Calculated properties

BEEF-vdW on rev-vdW-DF2 geometries gives an ordered monolayer of the amine C8H19N (R-NH2 → RNH2*, R = octyl) on bare Ag(111) (4.63 molecules per nm², 1 per cell) (remark: not checked against measurements) a reaction energy per molecule (from the uncoated surface and the gas, negative if favourable) of -0.69 eV and a work function of the uncoated surface of 4.64 eV. BEEF-vdW on rev-vdW-DF2 geometries predicts that an ordered monolayer of the carboxylic acid C13H23F3O2 (R-COOH → RCOO* + H*, R = 12,12,12-trifluorododecyl, H* on a surface anion) on TiO2 (anatase, (101) surface, no adsorbates) (3.88 molecules per nm², 3 per cell) (remark: not checked against measurements; protons moved, so the layer isn't quite the equation's product) has a reaction energy per molecule (from the uncoated surface and the gas, negative if favourable) of -1.73 eV. r2SCAN+rVV10 on rev-vdW-DF2 geometries gives an ordered monolayer of the amine C10H6F17N (R-NH2 → RNH2*, R = 1H,1H,2H,2H-perfluorodecyl) on pristine α-Al2O3(1-102) (2.74 molecules per nm², 2 per cell) (remark: not checked against measurements) a reaction energy per molecule (from the uncoated surface and the gas, negative if favourable) of -2.70 eV. rev-vdW-DF2 predicts that an ordered monolayer of the thiol C11H22S (R-SH → RS* + H*, R = undec-10-enyl, H* on a surface anion) on unpassivated (110) face of rutile-structured SnO2 (3.11 molecules per nm², 2 per cell) (remark: not checked against measurements; sensitive to the slab's thickness) has a reaction energy per molecule (from the uncoated surface and the gas, negative if favourable) of -2.61 eV and a reaction energy per area (from the uncoated surface and the gas, negative if favourable) of -8.1 eV/nm². rev-vdW-DF2 gives an ordered monolayer of the phosphonic acid C4H11O3P (R-PO(OH)2 → RPO3* + H2, R = butyl) on bare RuAl(110) (3.99 molecules per nm², 1 per cell) (remark: not checked against measurements; r2SCAN+rVV10's magnetism here may be an artefact) a reaction energy per molecule (from the uncoated surface and the gas, negative if favourable) of -2.09 eV, a reaction energy per area (from the uncoated surface and the gas, negative if favourable) of -8.3 eV/nm² and a work function of the uncoated surface of 4.96 eV. optB88-vdW on rev-vdW-DF2 geometries predicts that an ordered monolayer of the sulfonic acid C18H38O3S (R-SO3H → RSO3* + H*, R = octadecyl, H* on a surface anion) on bare tetragonal SrTiO3(001), TiO2-ended (3.3 molecules per nm², 1 per cell) (remark: not checked against measurements) has a reaction energy per molecule (from the uncoated surface and the gas, negative if favourable) of -4.94 eV. r2SCAN+rVV10 on rev-vdW-DF2 geometries predicts that an ordered monolayer of the phosphonic acid C10H6F17O3P (R-PO(OH)2 → RPO3* + H2, R = 1H,1H,2H,2H-perfluorodecyl) on bare NiAl(110) (3.46 molecules per nm², 2 per cell) (remark: not checked against measurements) has a reaction energy per molecule (from the uncoated surface and the gas, negative if favourable) of -3.04 eV and a work function of the uncoated surface of 4.87 eV. BEEF-vdW on rev-vdW-DF2 geometries gives an ordered monolayer of the phosphonic acid C7H9O3P (R-PO(OH)2 → RPO3H* + H*, R = benzyl, H* on a surface anion) on adsorbate-free AlN(10-10) (3.24 molecules per nm², 1 per cell) (remark: not checked against measurements; protons moved, so the layer isn't quite the equation's product) a reaction energy per molecule (from the uncoated surface and the gas, negative if favourable) of -6.51 eV. rev-vdW-DF2 predicts that an ordered monolayer of the alkyne C8H6 (R-C≡CH → RCC* + ½ H2, R = phenyl) on (111) face of bare iridium (3.93 molecules per nm², 2 per cell) (remark: not checked against measurements; a thicker slab probably binds a little more strongly) has a reaction energy per molecule (from the uncoated surface and the gas, negative if favourable) of -2.06 eV and a reaction energy per area (from the uncoated surface and the gas, negative if favourable) of -8.1 eV/nm². r2SCAN+rVV10 on rev-vdW-DF2 geometries gives an ordered monolayer of the carboxylic acid C12H24O3 (R-COOH → RCOO* + ½ H2, R = 11-hydroxyundecyl) on bare Ni(111) (4.81 molecules per nm², 1 per cell) (remark: not checked against measurements) a reaction energy per molecule (from the uncoated surface and the gas, negative if favourable) of -2.13 eV and a work function of the uncoated surface of 5.02 eV.